DFT results

## BaAu3Ga4 in P4/mmm
WC results
density of states within about 0.2 eV of the Fermi level: 0.426 states/eV per atom

## CuIn2SnO6 in P-6m2
DFT (PBEsol) results
density of states within about 0.2 eV of the Fermi level: 0.199 states/eV per atom
spin polarisation near the Fermi level: 50.18 %
largest spin moment on one atom: 0.536 μB

## WTiS2Se2 in P-6m2
PBE+D3(BJ) results
density of states within about 0.2 eV of the Fermi level: 0.211 states/eV per atom

## ZrNb4C2N3 in R3m, biaxially strained by +1.6% in the (0001) plane, cell otherwise fixed
DFT (PBEsol) results
density of states within about 0.2 eV of the Fermi level: 0.418 states/eV per atom
energy relative to the unstrained cell: 11.41 meV/atom
mean in-plane stress, positive in tension: 10.25 GPa

## Sr2HfRuO6 in I4/m, biaxially strained by +2% in the (100) plane
DFT (LDA) results
density of states within about 0.2 eV of the Fermi level: 0.340 states/eV per atom
spin polarisation near the Fermi level: -62.04 %
largest spin moment on one atom: 1.152 μB

## scandium phosphide (ScP) in P63/mmc
DFT (PBE) results
density of states within about 0.2 eV of the Fermi level: 0.149 states/eV per atom

## Mn2CoO3 in Immm, biaxially strained by -2.4% in the (001) plane
DFT (PBEsol) results
density of states within about 0.2 eV of the Fermi level: 0.569 states/eV per atom
spin polarisation near the Fermi level: 2.47 %
largest spin moment on one atom: 3.997 μB
energy relative to the unstrained cell: 7.582 meV/atom
mean in-plane stress, positive in tension: -4.916 GPa

## Ce3Ga in Pm-3m
DFT (PBE) results
density of states within about 0.2 eV of the Fermi level: 2.955 states/eV per atom
mean Fermi velocity: 1.479 10⁵ m/s

## Hf4CN3 in I4/mmm
DFT (PBEsol) results
density of states within about 0.2 eV of the Fermi level: 0.257 states/eV per atom

## bismuth dioxide (BiO2) in P42/mnm, +3.6% [001] uniaxial strain
DFT (r2SCAN) results
density of states within about 0.2 eV of the Fermi level: 0.348 states/eV per atom
energy relative to the unstrained cell: 10.39 meV/atom
uniaxial stress, positive in tension: 6.189 GPa

## WTiTe4 in P-6m2
rev-vdW-DF2 results
density of states within about 0.2 eV of the Fermi level: 0.346 states/eV per atom

## ReSSe, isolated sheet
revPBE results
density of states within about 0.2 eV of the Fermi level: 0.995 states/eV per atom